{"formula": "Mn₂SiTe₄", "sg": "P4̄m2", "xc": "r2SCAN+rVV10", "density [g/cm³]": 5.20, "energy above competing phases [meV/atom]": 74, "cohesive energy [eV/atom]": 3.41}
{"formula": "Li₂Nb₂Fe₃CoP₄", "sg": "P4̄2m", "xc": "DFT (r2SCAN)", "density [g/cm³]": 5.83, "energy above competing phases [meV/atom]": 55, "cohesive energy [eV/atom]": 4.68, "states at Fermi level [per eV per atom]": 0.46}
{"formula": "CaMgCoSnS₄", "sg": "P2₁/m", "xc": "DFT (r2SCAN)", "density [g/cm³]": 3.35, "energy above competing phases [meV/atom]": 118, "cohesive energy [eV/atom]": 4.12}
{"formula": "CaGePN₃", "sg": "Cmc2₁", "xc": "DFT (r2SCAN)", "density [g/cm³]": 3.68, "cohesive energy [eV/atom]": 4.78, "states at Fermi level [per eV per atom]": 0.01}
{"formula": "BaNi2Fe2N4", "sg": "P-1", "xc": "DFT (r2SCAN)", "density [g/cm³]": 6.04, "energy above competing phases [meV/atom]": 117, "cohesive energy [eV/atom]": 4.66, "states at Fermi level [per eV per atom]": 0.31}
{"formula": "CuFe₂S₄", "sg": "R3m", "xc": "DFT (r2SCAN)", "density [g/cm³]": 4.63, "energy above competing phases [meV/atom]": 88, "cohesive energy [eV/atom]": 4.02}
{"formula": "silver(I) selenide (Ag₂Se)", "sg": "Pnma", "xc": "r2SCAN+rVV10", "density [g/cm³]": 8.48, "cohesive energy [eV/atom]": 3.12, "states at Fermi level [per eV per atom]": 0.081, "experimental value": "Ag2Se (P212121): cohesive energy = 2.91 eV per atom (heats of formation); Ag2Se (orthorhombic, P212121): density = 8.2 g/cm³"}
{"formula": "Ti₄Fe₂AlC₅", "sg": "P6₃/mmc", "xc": "DFT (r2SCAN)", "density [g/cm³]": 5.21, "energy above competing phases [meV/atom]": 90, "cohesive energy [eV/atom]": 6.43, "states at Fermi level [per eV per atom]": 0.23}
{"formula": "Mg₅CdO₆", "sg": "C2/m", "xc": "DFT (r2SCAN)", "density [g/cm³]": 4.56, "energy above competing phases [meV/atom]": 55, "cohesive energy [eV/atom]": 4.85}
{"formula": "Ti3Mn4AlH", "sg": "Pmmm", "xc": "DFT-PBEsol", "density [g/cm³]": 6.22, "energy above competing phases [meV/atom]": 98, "states at Fermi level [per eV per atom]": 0.78}
{"formula": "YNbPd2Se5", "sg": "P3", "xc": "r2SCAN+rVV10", "density [g/cm³]": 6.46, "energy above competing phases [meV/atom]": 89, "cohesive energy [eV/atom]": 4.73, "states at Fermi level [per eV per atom]": 0.33}
{"formula": "Ni₂O(SO₄)₂·9H₂O", "sg": "P1", "xc": "r2SCAN+rVV10", "density [g/cm³]": 2.43}